DFT results

1. Ca3Ni8Pt (R-3m, #166): PBEsol bulk modulus B0 127 GPa
2. PtSn4 (Ccce): PBEsol bulk modulus B0 73 GPa